Calculated properties

transition-state theory on rev-vdW-DF2//r²SCAN+rVV10 (no better than guessing on published processes) gives the initial uptake of (1-ethyl-1,4-cyclohexadiene)(ethylbenzene)ruthenium with no inhibitor on H-Si(100) (2×1, singly terminated dimer atoms) relative to a-SiO$_{2}$ at a surface OH coverage of 4.1 nm⁻² (precursor at 10 Pa) (remark: this method missed its lab check on sticking probabilities; first steps on ideal surfaces, not a film's selectivity; one patch of a glass that a learned potential made; the limits are for a further step that takes 1 s or no time; the reference surface relaxed to a lower form; the slab has a lower form; this approach missed its lab check on selectivity; uptake on H-terminated Si is rough; uptake on SiO2 is rough) a lower limit of log10 of the uptake rate on H-terminated Si over that on SiO2 (150 °C) of -6.7, a lower limit of log10 of the uptake rate on H-terminated Si over that on SiO2 (250 °C) of -5.9, a lower limit of log10 of the uptake rate on H-terminated Si over that on SiO2 (350 °C) of -5.3, a upper limit of log10 of the uptake rate on H-terminated Si over that on SiO2 (150 °C) of -0.6, a upper limit of log10 of the uptake rate on H-terminated Si over that on SiO2 (250 °C) of 1.9 and a upper limit of log10 of the uptake rate on H-terminated Si over that on SiO2 (350 °C) of 1.9.